Calculations on InAl3Sb4 (P-4m2) (on the lattice of GaAl3Sb4) with PBEsol yield a hole mass (harmonic mean over directions) of 0.160 m_e.

Calculations on potassium silver zinc sulfide (KAgZnS₂) (P2/c, No. 13) with PBEsol (remark: doubtful: it relaxed to a cell whose proportions differ from the given one's by over 8%) yield a hole mass (harmonic mean over directions) of 0.530 m_e, a shear modulus (Hill average) of 5.25 GPa, a Young's modulus (Hill average) of 14.66 GPa, a Poisson's ratio (Hill average) of 0.395 and a longitudinal speed of sound in a polycrystal of 2.789 km/s.

Calculations on CuScSe2 (I-42d) with r²SCAN+SOC (remark: doubtful) yield a hole mass (harmonic mean over directions) of 1.651 m_e.

With r2SCAN, we obtain for HgGaAlS3Se (P1) a hole mass (harmonic mean over directions) of 0.481 m_e.